formula  case  method  remark  result
α-cristobalite SiO2(101) surface with 4.9 single silanol groups per nm²  band of the bend of OH bonded to Si (the lower in wavenumber of 2 such; one mode per cell) at the reacting site after the step Mg-O-H* + Hf(NMe2)4 → Mg-O-Hf(NMe2)3* + HNMe2 (earlier: MgCp2 binds at O-H and loses Cp as CpH, then H2O replaces the grafted group's Cp with OH, releasing CpH), computational cell 1.6 nm² in area  rev-vdW-DF2  not checked against measurements; the product may have lower forms  infrared intensity I⊥ (per cell, field perpendicular to the surface plane) 3.4 km/mol
fluorinated monoclinic HfO2(001), with 7.6 bridging F per nm², then modified (added HF: 0.9 per nm²)  recoil ejection of F from the surface, momentum imparted along the outward normal to the topmost atom, F, held to the surface by 1 F-Hf bond, 1.06 nm² surface cell at 0 K  r²SCAN  not checked against measurements  neutral F removal energy at frozen geometry 7.25 eV